Calculated properties

Cd<sub>4</sub>Hg<sub>3</sub>SeTe<sub>6</sub> [No. 8] by DFT (PBEsol) => avg. NN distance at the Hg site (4 neighbors) 2.804 Å